- α-quartz-type BPO4: the RPA on formation and cohesion (on PBEsol's orbitals) cohesive energy by the RPA 5.47 eV per atom, formation energy by the RPA -2.39 eV per atom
- 3R-ZrCl2: the RPA on formation and cohesion (on PBEsol's orbitals) cohesive energy by the RPA 4.54 eV per atom
- RhSn (P63/mmc): the RPA on formation and cohesion (on PBEsol's orbitals) cohesive energy by the RPA 4.76 eV per atom
- Li4Sn (R-3m): the RPA on formation and cohesion (on PBEsol's orbitals) cohesive energy by the RPA 2.17 eV per atom
- Au2 Sc2 Tl1 (No. 127): the RPA on formation and cohesion (on PBEsol's orbitals) cohesive energy by the RPA 3.83 eV per atom, formation energy by the RPA -0.67 eV per atom
- Au3 Pd2 Sr1 (No. 191): the RPA on formation and cohesion (on PBEsol's orbitals) cohesive energy by the RPA 3.52 eV per atom, formation energy by the RPA -0.49 eV per atom
- Heusler LiAg2Sn (Fm-3m): the RPA on formation and cohesion (on PBEsol's orbitals) cohesive energy by the RPA 2.72 eV per atom
- clinoenstatite-type MgGeO3: the RPA on formation and cohesion (on PBEsol's orbitals) cohesive energy by the RPA 4.83 eV per atom, formation energy by the RPA -2.38 eV per atom; vs experimental value: MgGeO3 (phase not stated): formation enthalpy -1208.3 kJ/mol (298 K)
- MoOs3 (P63/mmc): the RPA on formation and cohesion (on PBEsol's orbitals) cohesive energy by the RPA 7.73 eV per atom, formation energy by the RPA -0.06 eV per atom
- As2 Ti1 Zr1 (No. 186): the RPA on formation and cohesion (on PBEsol's orbitals) cohesive energy by the RPA 5.12 eV per atom
- O4 Sr2 Zr1 (No. 64): the RPA on formation and cohesion (on PBEsol's orbitals) cohesive energy by the RPA 6.01 eV per atom
- Cu4 In1 Y1 (No. 216): the RPA on formation and cohesion (on PBEsol's orbitals) cohesive energy by the RPA 3.56 eV per atom
- Zr2Zn (I4/mmm): the RPA on formation and cohesion (on PBEsol's orbitals) cohesive energy by the RPA 4.54 eV per atom
- Cd2 Cu1 In1 S4 (No. 121): the RPA on formation and cohesion (on PBEsol's orbitals) cohesive energy by the RPA 2.95 eV per atom, formation energy by the RPA -0.68 eV per atom
- As1 Rh2 (No. 62): the RPA on formation and cohesion (on PBEsol's orbitals) cohesive energy by the RPA 4.96 eV per atom
- Al2 Zn1 Zr1 (No. 131): the RPA on formation and cohesion (on PBEsol's orbitals) cohesive energy by the RPA 3.88 eV per atom
- beta-ZrSi (Cmcm): the RPA on formation and cohesion (on PBEsol's orbitals) cohesive energy by the RPA 6.11 eV per atom
- D022 TiAl3: the RPA on formation and cohesion (on PBEsol's orbitals) cohesive energy by the RPA 3.89 eV per atom
- MgZrAs2 (R-3m): the RPA on formation and cohesion (on PBEsol's orbitals) cohesive energy by the RPA 4.15 eV per atom
- Hg1 Zr2 (No. 139): the RPA on formation and cohesion (on PBEsol's orbitals) cohesive energy by the RPA 4.33 eV per atom
- LiPd3 (Pm-3m): the RPA on formation and cohesion (on PBEsol's orbitals) cohesive energy by the RPA 3.27 eV per atom, formation energy by the RPA -0.25 eV per atom
- As1 Cu1 Sr1 (No. 194): the RPA on formation and cohesion (on PBEsol's orbitals) cohesive energy by the RPA 3.43 eV per atom
- Li2AuSn (F-43m): the RPA on formation and cohesion (on PBEsol's orbitals) cohesive energy by the RPA 2.84 eV per atom
- Ga1 H4 K1 (No. 62): the RPA on formation and cohesion (on PBEsol's orbitals) cohesive energy by the RPA 2.36 eV per atom, formation energy by the RPA -0.21 eV per atom